Calculated properties

Calculations on the band of the N-C stretch of CH3 bonded to N (mixed with the C-C stretch of CH3 bonded to C; the 3rd highest in wavenumber of 3 such; 2 modes per cell) at the reacting site after the step N-H* + Hf(NEtMe)4 → N-Hf(NEtMe)3* + HNEtMe on AlN(10-10) surface with each top-layer Al capped by one NH2 and each top-layer N by one H (simulation cell of 0.9 nm²) with r2SCAN+rVV10 (remark: noisy force constants; the product may have lower forms) yield a longitudinal Cartesian force constant between the bonded atoms of 18.7 eV/Å² and a contribution of the assigned motion to the band of 47 %.
Calculations on formation of cyclo[C(O)CCHCHCH]* and H* from cyclo[CCH(O)CHCHCH]* on the Cu(111) facet with r2SCAN+rVV10//rev-vdW-DF2 (remark: the same calculation in rev-vdW-DF2 missed its lab check) yield a reaction barrier measured from the adsorbed reactant of 0.43 eV.
Calculations on CoCp2 adsorbed on hydroxylated monoclinic HfO2(001), with 7.6 bridging OH per nm² (0.95 intact molecules per nm²) with ωB97M-V//r2SCAN+rVV10 (remark: not checked against measurements) yield an energy of adsorption, negative when adsorption is favorable of -0.79 eV.
Calculations on a single Pd adatom at an A step (with a square microfacet) of Rh(111) with RPBE (remark: the same calculation in r2SCAN+rVV10 missed its lab check on metal adatoms) yield an E_ads(step foot) relative to the gas-phase atom (negative = exothermic) of -3.371 eV.
Calculations on Cl diffusion along the Σ17 (530)[001] symmetric tilt grain boundary in bcc Mo with RPBE (remark: the same calculation in r2SCAN missed its lab check) yield an energy of substitutional Cl relative to the lowest-energy Cl configuration there of 0.00 eV, a relative stability of the Cl_Mo–V_Mo pair (energy above the most stable Cl state there) of 0.59 eV and a relative energy of the Cl interstitial or interstitialcy, referenced to the most stable Cl state there of 0.23 eV.
With RPBE on r2SCAN geometries, we obtain for an added Ga atom in a-TiSi (geometry-optimized from the largest cavities, site average) (remark: the same calculation in r2SCAN missed its lab check; a learned potential made the glass; single hops understate the barrier to diffusion) a minimum migration energy for one hop of 0.90 eV and an E_sol at the saddle point of the easiest hop, referenced to bulk Ga of 1.53 eV.
Calculations on the gas-phase ion-pair formation e⁻ + CoH(chd) → Co(chd)⁺ + H⁻ + e⁻ (chd: 1,3-cyclohexadiene) with CCSD(T)//ωB97X-D3(BJ) (remark: not checked against measurements; spin-contaminated) yield a reaction threshold energy from thermochemistry at 0 K of 8.21 eV.
Calculations on CuBe (space group Pm-3m) (sheared along [1-11] on (110), cell otherwise free to relax) with RPBE (remark: the same calculation in r2SCAN missed its lab check) yield an ideal shear strength (ISS) taken as the first peak in true stress of 5.06 GPa.
Calculations on a shorted capacitor of tetragonal (P42/nmc) HfO2 (100) between O-ended RuO2(100) electrodes (8 cation planes thick, clamped to the polar phase's lattice, pseudocubic indices, fourfold axis in the plane along the polar phase's long axis, rutile RuO2 strained to fit the film, abrupt single-domain model, at the narrower of its two interfaces) with r2SCAN+rVV10 (remark: not checked against measurements; the film's middle turned polar; an electrode reconstructed; the film reconstructed here) yield a N_contacts/A for O(film)–Ru(electrode) of 8.9 per nm², a minimum d(O–Ru) across the interface (film O, electrode Ru) of 1.89 Å, an average length of interfacial contacts between O atoms of the film and Ru atoms of the electrode of 2.02 Å, a N_contacts/A for Hf(film)–O(electrode) of 10.2 per nm², a minimum d(Hf–O) across the interface (film Hf, electrode O) of 2.03 Å and an average length of interfacial contacts between Hf atoms of the film and O atoms of the electrode of 2.20 Å.
Calculations on ZrO2:(Al,H) in the polar Pca2₁ phase, 3.12% cation-site Al and 1.56% anion-site H (unstressed, disorder represented by a single Zr31AlO63H quasirandom cell) with LDA (remark: not checked against measurements) yield an average ion-clamped dielectric constant ε∞ of 5.47.
Calculations on O vacancy decorated with 2 H atoms near the (001) interface of monoclinic HfO2 on amorphous SiO2 (interface 1, 0.2 Å deep in the monoclinic HfO2) with r2SCAN (remark: one site in one model; a metastable level in HSE06; a nearby site is lower; a lower state of another sort isn't counted; includes a wider rearrangement of the stack; the same calculation in HSE06 missed its lab check) yield a +2/+1 transition energy with respect to the valence-band top of monoclinic HfO2 of 3.73 eV.
With ωB97X-D3(BJ), we obtain for gaseous NbF5(NMe3) (name: pentafluoro(trimethylamine)niobium) a center-to-ligand d_min(Nb–F) of 1.847 Å, a center-to-ligand d_max(Nb–F) of 1.875 Å, a d(Nb–N) of 2.375 Å, a narrowest F–Nb–F angle of 88 °, a largest F–Nb–F bond angle of 165 ° and a θ_min(F–Nb–N) of 80 °.
With PBEsol, we obtain for layered hexagonal phase of GaN with a chromium cation fraction of 8.33%, constrained to stay flat (unstressed, disorder represented by a single Ga44Cr4N48 quasirandom cell) (remark: not checked against measurements) a relative energy (wurtzite phase = 0) of 395.2 meV per formula unit.
Calculations on the reaction Sn-O + H2 → Sn-H + H-O of one molecule with one Sn-O bond in vitreous ZnSnO3 (at one 1.96 Å bond chosen for a low-lying TS, where the attacked Sn has 5 O neighbors and the leaving O has 2 Zn and 1 Sn, at 104° and 124° to the bond) with PBE0-D3(BJ) on r2SCAN+rVV10 geometries (remark: a learned potential made the glass) yield a computed electronic gap of the cell at k = 0 before the gas molecule enters of 3.16 eV and a computed supercell band gap at Γ with the unreacted molecule nearby of 3.23 eV.
Calculations on (0001)-oriented wurtzite Al0.67Sc0.33N between shorted (110)-oriented molybdenum electrodes (8 cation planes thick, ordered alloy with zigzag chains of the rarer cation, bcc Mo strained to fit the film, single domain, with Mg in place of all the outermost cations at its top interface, polarized toward the top interface, at the interface that the polarization points away from) with r2SCAN+rVV10 (remark: not checked against measurements; an interface reacted) yield a N_contacts/A for Sc(film)–Mo(electrode) of 15.7 per nm², a minimum d(Sc–Mo) across the interface (film Sc, electrode Mo) of 2.74 Å and an average length of interfacial contacts between Sc atoms of the film and Mo atoms of the electrode of 3.28 Å.
Calculations on (111) cleavage with Ir replacing Co atoms at the fracture plane in CoSi2 (cobalt disilicide) (space group Fm-3m) (fluorite prototype, 2.05 Ir/nm² or 1 per 4 primitive cells in the plane, uncharged cell, cleavage between planes with d = 1.53 Å, Si outermost on both fracture surfaces, Ir on the surface once the cleaved slab is relaxed) with r2SCAN yield a partial charge on iridium from Bader analysis of -2.23 e, a shortest iridium-silicon distance of 2.386 Å and a height h_Ir above the highest host surface atom of -0.61 Å.
With HSE06 on r2SCAN geometries, we obtain for an O atom (bonded to 1 Ga and 2 Zn; 3.39 Å from the defect) at interstitial H (charge -1; as H on metal; nearest metals Zn at 1.7 Å, Zn at 1.8 Å, Zn at 1.9 Å, Zn at 2.6 Å and Zn at 3.3 Å) in amorphous gallium zinc oxide with an atomic Ga:Zn ratio of 1:2 (remark: such values missed their lab check; a learned potential made the glass; usually not the lowest form at this charge) a ¹⁷O quadrupole coupling constant (C_Q) of 4.14 MHz.
With r2SCAN ΔSCF on r2SCAN+rVV10 geometries, we obtain for a C atom (in C6H5CoO; bonded to H, 2 C and Co; one of 5 alike) of the adsorbed product of the step CoCp(CO)2 → Co(C5H5)(CO)* + CO* on clean (111) surface of palladium (surface concentration Γ = 0.95 nm⁻²) (remark: its lab check passed, but had no case like this; may be in another magnetic state; the product may have lower forms) a binding energy of the C 1s photoemission line (zero at the Fermi level, calibrated using one measured line) of 284.05 eV.
Calculations on Si_C–Ti_Si in 4H-carborundum (space group P6_3mc) (4H polytype, charge +1, spin 1/2, on the quasi-cubic site of C and the quasi-cubic site of Si, about C3v symmetry, nucleus: Si with 4 C at 1.88 to 2.00 Å, 6.66 Å from the atom with the most spin) with HSE06 yield a Voronoi spin population of the atom of 0.013 electrons, a spin-up minus spin-down s occupation in the atom's PAW sphere of 0.002 electrons, a net p-electron spin within the atom's projector augmented-wave sphere of 0.007 electrons and a d-projected spin magnetization within the atom's PAW sphere of 0.001 electrons.
Calculations on an added Ti atom in a-Si4O5N2 (net charge +3, Fermi energy at midgap, cell average over ground-state sites) with r2SCAN+rVV10 on r2SCAN geometries (remark: not checked against measurements; a learned potential made the glass) yield an insertion energy relative to bulk Ti of 3.43 eV and an incorporation energy relative to an isolated Ti atom of -1.45 eV.
Calculations on gaseous SiH2Et2 (name: diethylsilane) with G0W0@ωB97X-D3(BJ)//ωB97X-D3(BJ) yield a BE of occupied level 1 (levels counted from the highest, degeneracies grouped) of 10.6 eV, a BE of occupied level 2 (levels counted from the highest, degeneracies grouped) of 11.0 eV, a BE of occupied level 3 (levels counted from the highest, degeneracies grouped) of 11.8 eV, a BE of occupied level 4 (levels counted from the highest, degeneracies grouped) of 12.7 eV, a BE of occupied level 5 (levels counted from the highest, degeneracies grouped) of 13.2 eV and a BE of occupied level 6 (levels counted from the highest, degeneracies grouped) of 14.5 eV.
Calculations on Va_As–H_i in GaAs (gallium monoarsenide) (total spin moment of 0 μB in the +2 charge state and 1 μB in the +1 charge state, with a metastable structure in the +1 charge state) with r2SCAN (remark: one charge is never the lowest (negative U); this method missed its lab check) yield a trap level Et − Ev (1+/2+) of 0.52 eV and a trap depth Ec − Et (1+/2+) of 0.44 eV.
With ωB97X-D3(BJ), we obtain for the pre-reaction complex of the gas-phase ligand exchange SiH2I2 + Al(CH3)2Cl → SiHClI2 + AlH(CH3)2 (S = 0) a d(Si–H) for the bond broken by the reaction of 1.47 Å, a silicon-hydrogen bond order from Mayer analysis for the bond that the reaction breaks of 0.94, a d(Al–Cl) for the bond broken by the reaction of 2.15 Å, an aluminum-chlorine bond order from Mayer analysis for the bond that the reaction breaks of 1.00, a separation of the silicon and chlorine atoms between which the reaction forms a bond of 3.29 Å and a Mayer bond order for the silicon–chlorine bond established in the course of the reaction of 0.08.
With PBEsol on r2SCAN geometries, we obtain for the P primary knock-on atom (PKA) in InP (indium monophosphide) (space group F-43m) (single 17.2 eV recoil event, 4 In nearest neighbours, 144-atom supercell at 0 K, initial velocity ~3° from [-1-1-1] and 3° from the vector to one of those neighbours, aimed to miss the In atom 2.5 Å ahead by 0.1 Å) (remark: not checked against measurements) a total formation energy of the relaxed residual defects of 4.84 eV.
With HSE06 at r2SCAN's lattice, we obtain for C on As's site next to a vacancy of As in zinc-blende AlAs (space group F-43m) (charge +2, Cs symmetry, local vibrational mode: the highest of 8, mainly a stretch of Al-C) (remark: the structure may be metastable in r2SCAN) a harmonic mode frequency ω (64-site supercell, Brillouin zone sampled at one point) of 712 cm-1.
With rev-vdW-DF2, we obtain for atomic I adsorbed on Co/Si-terminated CoSi(100) precovered with 1.9 (EtCp) per nm² (A = 1.56 nm²) (remark: this method missed its lab check on clean surfaces) an Ead (negative = bound) of -2.82 eV.
Calculations on O_C–Va_C in C (carbon) (space group Fd-3m) (M_tot = 3 μ_B at q = -1, M_tot = 2 μ_B at q = -2) with DD-r2SCAN (remark: the spin is unsure) yield a trap level Et − Ev (2-/1-) of 5.10 eV and a trap depth Ec − Et (2-/1-) of 0.48 eV.
With PBEsol, we obtain for the band of the Ga-C stretch of CH3 bonded to Ga (one mode per cell) at the reacting site after the step O-GaMe2* + H2O → O-GaMe(OH)* + CH4 (earlier: GaMe3 binds at O-H and loses Me as CH4) on amorphous InGaZnO4 with 6.9 OH per nm² (1.2 nm² cell) (remark: one small patch, and a learned potential made the glass; the product may have lower forms) an average length of the stretching bonds of 1.932 Å.
Calculations on the reaction Br2* → 2 Br* on Mo/Si-terminated tetragonal MoSi2(110) with rev-vdW-DF2 (remark: this method missed its lab check; no saddle, as the path falls straight to the products; a reactant or product has no intact minimum) yield a barrier along the proposed path, relative to the gas-phase reactant of -1.60 eV.
Calculations on an Al atom (bonded to 3 Cl, and to O of the surface) of intact adsorbed AlCl3 on SiO2(101) (α-cristobalite) with 4.9 Si-H per nm² (surface concentration Γ = 0.61 nm⁻²) with r2SCAN ΔSCF on r2SCAN+rVV10 geometries (remark: not checked against measurements) yield a ΔEB(Al 2p3/2) relative to Al bound to 3 Cl in AlCl3(g) of -1.96 eV, an Al 2p3/2 BE shift, initial-state part (reference: Al bonded to 3 Cl in gas-phase AlCl3) of -1.16 eV and a screening term in ΔEB(Al 2p3/2) relative to Al bound to 3 Cl in AlCl3(g) of -0.80 eV.
With PBE0-D3(BJ)/SMD//B3LYP-D4 with 12 explicit outer waters, we obtain for the aqueous equilibrium [Sr(C2H5O7P2)(H2O)7]⁻ ⇌ [Sr(C2H4O7P2)(H2O)5]²⁻ + 2 H2O + H⁺ (ligand, in any protonation state: 1-hydroxyethane-1,1-diphosphonate) (remark: the same calculation in ωB97M-V/SMD missed its lab check; the method's mean absolute error on like measurements is 2.2 log units) an acidity constant pK_a at 25 °C of 2.5.
Calculations on Ta_i in GaN (gallium mononitride) (total spin moment of 1 μB in the +4 charge state and 0 μB in the +3 charge state, with a metastable structure in the +3 charge state) with HSE06 (remark: the same atoms are lower as another defect; such values missed their lab check) yield a luminescence band width at 0 K for capture of an electron by the defect with charge +4 of 0.32 eV.